Within DFT-LDA, wurtzite Al0.67Sc0.33N with P on 8.33% of the anion sites (stress-free, one quasi-random Al32Sc16P4N44 cell, single domain) (remark: the same calculation in r2SCAN+rVV10 missed its lab check) is found to have a d33 of 15.4 pm/V, a d31 of -5.7 pm/V, a d15 of -2.9 pm/V and a d33,f of a substrate-clamped film along the c axis of 9.30 pm/V.
polar orthorhombic (Pca21) Hf0.5Zr0.5O2 with Fe on 18.8% of the cation sites and compensating vacancies on 4.69% of the O sites (stress-free, one quasi-random Hf13Zr13Fe6O61 cell, single domain, axis 1 the long one and 3 along the polarization as counted from fluorite) was studied in DFT (PBEsol) (remark: not checked against measurements; the gap is narrow, which makes responses unsure; an electronic state is unsure), where its d33 equals -3.2 pm/V, its d31 equals -2.1 pm/V, its d32 equals -2.3 pm/V, its d15 equals -1.9 pm/V, its d24 equals 10.3 pm/V and its d33,f of a substrate-clamped film along the c axis equals -4.70 pm/V.
Within hybrid DFT (HSE06), Mg-doped polar orthorhombic ZrO2 (Pca2₁) with Mg on 9.38% of cation sites and charge-compensating vacancies on 4.69% of O sites (cell and ions relaxed to zero stress, single Zr29Mg3O61 SQS cell, single-domain state, 1 along the long axis, 3 along P measured from the fluorite phase) (remark: not checked against measurements; a more distorted form of the stress-free polar phase is lower; functionals disagree widely) is found to have a d33 of -0.3 pm/V and a d33,f of a substrate-clamped film along the c axis of -1.11 pm/V.
Within DFT (PBEsol), wurtzite-type AlN with zinc substituted on 16.7% and germanium on 16.7% of the cation sites (σ = 0, monodomain, single SQS configuration, Al32Zn8Ge8N48) (remark: the same calculation in r2SCAN+rVV10 missed its lab check) is found to have a d33 of 4.4 pm/V, a d31 of -2.1 pm/V, a d15 of -3.6 pm/V and a d33,f of a substrate-clamped film along the c axis of 3.26 pm/V.
Y-doped polar orthorhombic HfO2 (Pca2₁) with Y on 18.8% of cation sites and charge-compensating vacancies on 4.69% of O sites (cell and ions relaxed to zero stress, single Hf26Y6O61 SQS cell, single-domain state, 1 along the long axis, 3 along P measured from the fluorite phase) was studied in hybrid DFT (HSE06) (remark: not checked against measurements; the polar phase is strongly distorted), where its d33 equals -0.3 pm/V, its d31 equals 1.1 pm/V, its d32 equals -0.5 pm/V, its d15 equals 3.9 pm/V, its d24 equals 8.0 pm/V and its d33,f of a substrate-clamped film along the c axis equals -0.06 pm/V.
Within r2SCAN+rVV10, Lu-doped polar orthorhombic ZrO2 (Pca2₁) with Lu on 18.8% of cation sites and charge-compensating vacancies on 4.69% of O sites (cell and ions relaxed to zero stress, single Zr26Lu6O61 SQS cell, single-domain state, 1 along the long axis, 3 along P measured from the fluorite phase) (remark: not checked against measurements; the polar phase is strongly distorted; functionals disagree widely) is found to have a d33 of 0.3 pm/V and a d33,f of a substrate-clamped film along the c axis of -0.09 pm/V.
Within hybrid DFT (HSE06), wurtzite AlN with Be on 12.5% of the cation sites and Si on 12.5% of the cation sites (stress-free, one quasi-random Al36Be6Si6N48 cell, single domain) (remark: the same calculation in r2SCAN+rVV10 missed its lab check) is found to have a d33 of 4.5 pm/V, a d31 of -1.8 pm/V, a d15 of -2.1 pm/V and a d33,f of a substrate-clamped film along the c axis of 3.43 pm/V.
Within DFT-LDA, silicon-doped wurtzite AlN (18.8% of the cation sites) with 6.25% compensating cation vacancies (σ = 0, monodomain, single SQS configuration, Al36Si9N48) (remark: the same calculation in r2SCAN+rVV10 missed its lab check) is found to have a d33 of 6.6 pm/V, a d31 of -2.7 pm/V, a d15 of -3.2 pm/V and a d33,f of a substrate-clamped film along the c axis of 4.97 pm/V.